First-principles data

HSE06 on r²SCAN geometries run on a-InGaZnO₄ at a low density of 5.53 g/cm³, In atom (bonded to 5 O at 2.03 to 2.29 Å), defect-free, quenched sample 4 (remark: such values missed their lab check, which had only other elements; a learned potential made the glass) finished: QCC C_Q for In-115 = -227 MHz